Calculated properties

Compound, Symmetry, Case, Theory, Remark, Result
Hg2Cd6S7Se, P3m1, -, WC, -, reciprocal of the direction-averaged inverse hole effective mass 0.267 m₀
PbBi2ZrO6, "R3, No. 146", -, DFT-r2SCAN, -, reciprocal of the direction-averaged inverse hole effective mass 0.916 m₀
ScAuS2, "R-3m, No. 166", -, DFT-r2SCAN, -, reciprocal of the direction-averaged inverse hole effective mass 0.535 m₀
SnGeSi4N8, "I-4, No. 82", -, rSCAN, -, reciprocal of the direction-averaged inverse hole effective mass 1.535 m₀
CaNaAuGeS4, "C2, No. 5", -, DFT-PBEsol, -, reciprocal of the direction-averaged inverse hole effective mass 0.881 m₀
BeCd5Te6, "P3m1, No. 156", -, DFT-PBEsol, -, reciprocal of the direction-averaged inverse hole effective mass 0.211 m₀
defect chalcopyrite cadmium aluminum selenide, -, -, DFT (LDA), -, reciprocal of the direction-averaged inverse hole effective mass 0.369 m₀
CaPtO3, P6322, -, TASK, doubtful, reciprocal of the direction-averaged inverse hole effective mass 2.396 m₀
Ga2SeTe2, Imm2, "+2.25% uniaxial strain along [100], other dimensions held", GLLB-SC, -, reciprocal of the direction-averaged inverse hole effective mass 0.364 m₀
Ba2OPo, "P4/nmm, No. 129", -, DFT-PBEsol, -, reciprocal of the direction-averaged inverse hole effective mass 0.545 m₀; isotropic shear modulus μ (Hill approximation) 16.81 GPa; Young's modulus E in the Hill approximation 43.79 GPa; second-order elastic constant C11 62.48 GPa; second-order elastic constant C12 44.26 GPa
SbTlF6, "R-3, No. 148", -, AM05, doubtful, reciprocal of the direction-averaged inverse hole effective mass 7.204 m₀
Cs3PO2S2, "Imm2, No. 44", -, DFT-r2SCAN, doubtful, reciprocal of the direction-averaged inverse hole effective mass 1.695 m₀
Na2SrSe2, "P-3m1, No. 164", -2% (11-20) biaxial strain, DFT-r2SCAN, -, "reciprocal of the direction-averaged inverse hole effective mass 0.795 m₀; E_strain 4.863 meV atom⁻¹; average in-plane normal stress (+ tensile, − compressive) -1.347 GPa"
Cs3Li3As2, "R-3m, No. 166", -, rMGGAC, -, reciprocal of the direction-averaged inverse hole effective mass 2.041 m₀
copper(I) dicyanamide, "Cmcm, No. 63", -2% [001] uniaxial strain, rev-vdW-DF2, doubtful, reciprocal of the direction-averaged inverse hole effective mass 1.026 m₀
NaMnPO5, "P-1, No. 2", -, DFT-PBEsol, doubtful, reciprocal of the direction-averaged inverse hole effective mass 1.343 m₀